Calculated properties

compound & case & method & remark & result \\
\hline
gas-phase reaction BH2(OEt) → BH3 + MeCHO & - & ωB97M(2)//PBE0-D3(BJ) & not checked against measurements; the saddle lies below the separated products & single-step enthalpy barrier at 298 K 205.0 kJ/mol \\
gas-phase reaction Zn(iPr)2 + H2O → Zn(iPr)(OH) + C3H8 & - & ωB97M(2)//PBE0-D3(BJ) & not checked against measurements; the barrier from the reactants' complex may be much higher & ΔH^‡ at 298 K for one step, referenced to isolated reactants 78.2 kJ/mol \\
RhH(CO)₄ + Si₂H₆ → Rh(SiH₃)(CO)₄ + SiH₄ (silylation, gas phase) & - & ωB97M-V//ωB97X-D3(BJ) & not checked against measurements & ΔH‡(298 K) relative to separated reactants on the singlet surface 217.9 kJ/mol \\
gas-phase reaction Rh(Me-amd)3 + H2 → RhH(Me-amd)2 + HMe-amd & Me-amd: N,N'-dimethylacetamidinato & ωB97M-V//PBE0-D3(BJ) & not checked against measurements; oxidative addition wasn't searched & ΔH^‡ at 298 K for one step, referenced to isolated reactants 85.3 kJ/mol; one-step Gibbs free energy barrier at 298 K and 1 bar relative to the separated reactants 125 kJ/mol; one-step Gibbs free energy barrier at 500 K and 1 bar relative to the separated reactants 150 kJ/mol; one-step Gibbs free energy barrier at 700 K and 1 bar relative to the separated reactants 174 kJ/mol \\
gas-phase reaction Sc(iPr-amd)3 + H2O → Sc(OH)(iPr-amd)2 + HiPr-amd & iPr-amd: N,N'-diisopropylacetamidinato & PBE0-D3(BJ)//ωB97M-V & not checked against measurements; the saddle lies below the separated products; the reactants first form a complex; the barrier from the reactants' complex may be much higher & ΔH^‡ at 298 K for one step, referenced to isolated reactants -15.8 kJ/mol \\
the gas-phase reaction Se(OEt)2 → SeH(OEt) + MeCHO & - & ωB97M-V//PBE0-D3(BJ) & not checked against measurements & single-step enthalpy barrier at 298 K 197.0 kJ/mol; ΔG‡ (298 K, 1 bar), one step 199 kJ/mol; ΔG‡ (500 K, 1 bar), one step 200 kJ/mol; ΔG‡ (700 K, 1 bar), one step 200 kJ/mol \\
gas-phase reaction Al(OtBu)3 → Al(OH)(OtBu)2 + Me2C=CH2 & - & PBE0-D3(BJ) & not checked against measurements & single-step enthalpy barrier at 298 K 242.6 kJ/mol; Δ‡S (one step, 298 K, 1 bar) 18 J/(mol K) \\
gas-phase reaction W(CH3)6 → W(CH2)(CH3)4 + CH4 & - & optB88-vdW//PBE0-D3(BJ) & the same calculation in ωB97M-V missed its lab check on main-group barriers & single-step activation enthalpy at 298 K 130.6 kJ/mol \\
gas-phase oxidative addition Ir(acac)(cod) + HCl → IrH(acac)(cod)Cl & acac: acetylacetonate, cod: 1,5-cyclooctadiene & PBE0-D3(BJ)//ωB97X-D3(BJ) & the same calculation in ωB97M-V missed its lab check on activation energies & ΔH‡(298 K) relative to separated reactants on the singlet surface 21.9 kJ/mol \\
gas-phase reaction MoCl4(NCMe)2 + H2 → MoHCl3(NCMe)2 + HCl & NCMe: acetonitrile & ωB97M(2)//PBE0-D3(BJ) & not checked against measurements; oxidative addition wasn't searched & ΔH^‡ at 298 K for one step, referenced to isolated reactants 138.5 kJ/mol \\
gas-phase reaction Pt(acac)2 → Pt(acac)(CH3) + CH3C(O)CHCO & acac: acetylacetonate & r2SCAN-D4//PBE0-D3(BJ) & the same calculation in ωB97M-V missed its lab check on main-group barriers; the saddle lies below the separated products; a bond opens before this saddle, over an unknown barrier & single-step activation enthalpy at 298 K 173.0 kJ/mol \\
gas-phase reaction Si(CH3)3(N(CH3)2) + SiCl(OSiH3)3 → SiCl(CH3)3 + Si(OSiH3)3(N(CH3)2) & second reactant: a molecular model of a chloride; surface modeled: silica & ωB97M-V//ωB97X-D3(BJ) & not checked against measurements; part of the path wasn't followed, so the barrier may be higher & ΔH‡(298 K) relative to separated reactants on the singlet surface 83.1 kJ/mol \\
gas-phase reaction AlH3(NEtMe2) + H2O → AlH2(OH)(NEtMe2) + H2 & - & r2SCAN-D4//PBE0-D3(BJ) & not checked against measurements; the barrier from the reactants' complex may be much higher & ΔH^‡ at 298 K for one step, referenced to isolated reactants 14.4 kJ/mol \\
gas-phase reaction Rh(Me-amd)(C2H4)2 + H2 → RhH(C2H4)2 + HMe-amd & Me-amd: N,N'-dimethylacetamidinato & ωB97M-V//PBE0-D3(BJ) & not checked against measurements; the saddle lies below the separated products; oxidative addition wasn't searched & ΔH^‡ at 298 K for one step, referenced to isolated reactants 70.8 kJ/mol; one-step Gibbs free energy barrier at 298 K and 1 bar relative to the separated reactants 113 kJ/mol; one-step Gibbs free energy barrier at 500 K and 1 bar relative to the separated reactants 141 kJ/mol; one-step Gibbs free energy barrier at 700 K and 1 bar relative to the separated reactants 170 kJ/mol \\
gas-phase reaction Ge2H6 + NH3 → GeH2(GeH3)(NH2) + H2 & - & ωB97M-V//PBE0-D3(BJ) & not checked against measurements; the barrier from the reactants' complex may be much higher & ΔH^‡ at 298 K for one step, referenced to isolated reactants 200.1 kJ/mol; one-step Gibbs free energy barrier at 298 K and 1 bar relative to the separated reactants 240 kJ/mol; one-step Gibbs free energy barrier at 500 K and 1 bar relative to the separated reactants 267 kJ/mol; one-step Gibbs free energy barrier at 700 K and 1 bar relative to the separated reactants 294 kJ/mol \\
the gas-phase reaction SnMe3(NiPr2) → SnMe3(NHiPr) + propene & - & PBE0-D3(BJ) & not checked against measurements & single-step enthalpy barrier at 298 K 243.0 kJ/mol; Δ‡S (one step, 298 K, 1 bar) -12 J/(mol K) \\